Simulation summary

Within r2SCAN, Ta5SnB2 [I4/mcm, tetragonal] is found to have an imaginary part of the interband dielectric function at 0.5 eV of 33, an imaginary part of the interband dielectric function at 0.75 eV of 37, an imaginary part of the interband dielectric function at 1 eV of 39, an imaginary part of the interband dielectric function at 1.25 eV of 30, an imaginary part of the interband dielectric function at 1.5 eV of 27 and an imaginary part of the interband dielectric function at 2 eV of 22.

Within r2SCAN, Nb5Ru4Si4 [I4/m, tetragonal] is found to have an imaginary part of the interband dielectric function at 0.5 eV of 61, an imaginary part of the interband dielectric function at 0.75 eV of 52, an imaginary part of the interband dielectric function at 1 eV of 43, an imaginary part of the interband dielectric function at 1.25 eV of 34, an imaginary part of the interband dielectric function at 1.5 eV of 32 and an imaginary part of the interband dielectric function at 2 eV of 33.

Within r2SCAN, YScAu4Al2 [R-3m, rhombohedral] is found to have an imaginary part of the interband dielectric function at 3 eV of 8.8 and an imaginary part of the interband dielectric function at 5 eV of 7.8.

Within r2SCAN, SrMg2Au4Zn [R-3m] is found to have an imaginary part of the interband dielectric function at 0.5 eV of 66, an imaginary part of the interband dielectric function at 0.75 eV of 37, an imaginary part of the interband dielectric function at 1 eV of 25, an imaginary part of the interband dielectric function at 1.25 eV of 39, an imaginary part of the interband dielectric function at 1.5 eV of 30 and an imaginary part of the interband dielectric function at 2 eV of 24.

Within r2SCAN, HfZrCS [P-3m1, trigonal] is found to have an imaginary part of the interband dielectric function at 3 eV of 8.6 and an imaginary part of the interband dielectric function at 5 eV of 8.0.

Zr2SbSe2 [R-3m, rhombohedral] was studied in r2SCAN+rVV10, where its imaginary part of the interband dielectric function at 3 eV equals 7.9 and its imaginary part of the interband dielectric function at 5 eV equals 7.9.

Within r2SCAN, MoRu6Al5 [Immm, orthorhombic] is found to have an imaginary part of the interband dielectric function at 0.5 eV of 58, an imaginary part of the interband dielectric function at 0.75 eV of 40, an imaginary part of the interband dielectric function at 1 eV of 32, an imaginary part of the interband dielectric function at 1.25 eV of 21, an imaginary part of the interband dielectric function at 1.5 eV of 15 and an imaginary part of the interband dielectric function at 2 eV of 18.

Within r2SCAN, Ba2ZrVS6 [Fm-3m, cubic] is found to have an imaginary part of the interband dielectric function at 0.5 eV of 21, an imaginary part of the interband dielectric function at 0.75 eV of 3.4, an imaginary part of the interband dielectric function at 1 eV of 5.2, an imaginary part of the interband dielectric function at 1.25 eV of 7.4, an imaginary part of the interband dielectric function at 1.5 eV of 6.8 and an imaginary part of the interband dielectric function at 2 eV of 5.9.

Within r2SCAN, Ta2Co3Si [P63/mmc, hexagonal] is found to have an imaginary part of the interband dielectric function at 3 eV of 20 and an imaginary part of the interband dielectric function at 5 eV of 10.

RhCu6 [R-3m, rhombohedral] was studied in r2SCAN, where its imaginary part of the interband dielectric function at 0.5 eV equals 93, its imaginary part of the interband dielectric function at 0.75 eV equals 53, its imaginary part of the interband dielectric function at 1 eV equals 46, its imaginary part of the interband dielectric function at 1.25 eV equals 43, its imaginary part of the interband dielectric function at 1.5 eV equals 33 and its imaginary part of the interband dielectric function at 2 eV equals 18.

Within r2SCAN+rVV10, KGe2Cl6 [C2/m, monoclinic] is found to have an imaginary part of the interband dielectric function at 3 eV of 0.33 and an imaginary part of the interband dielectric function at 5 eV of 1.3.

Within r2SCAN, Sc4PdCu2Al [R-3m, rhombohedral] is found to have an imaginary part of the interband dielectric function at 3 eV of 9.0 and an imaginary part of the interband dielectric function at 5 eV of 10.

V2Co3Ni3 [Pmmm, orthorhombic] was studied in r2SCAN, where its imaginary part of the interband dielectric function at 0.5 eV equals 55, its imaginary part of the interband dielectric function at 0.75 eV equals 44, its imaginary part of the interband dielectric function at 1 eV equals 54, its imaginary part of the interband dielectric function at 1.25 eV equals 52, its imaginary part of the interband dielectric function at 1.5 eV equals 55 and its imaginary part of the interband dielectric function at 2 eV equals 46.

ytterbium dodecaboride [Fm-3m, cubic] was studied in r2SCAN, where its imaginary part of the interband dielectric function at 0.5 eV equals 53, its imaginary part of the interband dielectric function at 0.75 eV equals 30, its imaginary part of the interband dielectric function at 1 eV equals 17, its imaginary part of the interband dielectric function at 1.25 eV equals 11, its imaginary part of the interband dielectric function at 1.5 eV equals 10 and its imaginary part of the interband dielectric function at 2 eV equals 9.8.

Y4GeTe2S [P2/m, monoclinic] was studied in r2SCAN+rVV10, where its imaginary part of the interband dielectric function at 0.5 eV equals 14, its imaginary part of the interband dielectric function at 0.75 eV equals 8.0, its imaginary part of the interband dielectric function at 1 eV equals 4.0, its imaginary part of the interband dielectric function at 1.25 eV equals 6.4, its imaginary part of the interband dielectric function at 1.5 eV equals 8.0 and its imaginary part of the interband dielectric function at 2 eV equals 8.2.

Within r2SCAN, Sc2Ni4AlSi3 [P-4m2, tetragonal] is found to have an imaginary part of the interband dielectric function at 0.5 eV of 61, an imaginary part of the interband dielectric function at 0.75 eV of 40, an imaginary part of the interband dielectric function at 1 eV of 28, an imaginary part of the interband dielectric function at 1.25 eV of 17, an imaginary part of the interband dielectric function at 1.5 eV of 12 and an imaginary part of the interband dielectric function at 2 eV of 11.